First-principles data

- MgNi2O3 (space group C2/c): rigid-ion Morse (force field) (remark: not the ground state) bulk elastic modulus 185 GPa